Compound & Space group & experiment & Theory & Remark & Result \\
\hline
TiTa2GeC2 & P63/mmc & - & the RPA on formation and cohesion (on r²SCAN's orbitals) & from hcp Ti & RPA-calculated E_form -0.70 eV per atom \\
ErCo2B2 & I4/mmm & - & the RPA on formation and cohesion (on r²SCAN's orbitals) & from ferromagnetic hcp Co & RPA-calculated E_form -0.53 eV per atom \\
Ta4Ni4B3 & P-6m2 & - & the RPA on formation and cohesion (on r²SCAN's orbitals) & - & RPA-calculated E_form -0.23 eV per atom; E_coh (RPA) 6.24 eV per atom \\
zinc-blende SiC & - & formation enthalpy -65.3 kJ/mol (β, cubic, 298 K), cohesive energy 6.34 eV per atom (β (cubic)) & the RPA on formation and cohesion (on r²SCAN's orbitals) & - & RPA-calculated E_form -0.35 eV per atom; E_coh (RPA) 6.14 eV per atom \\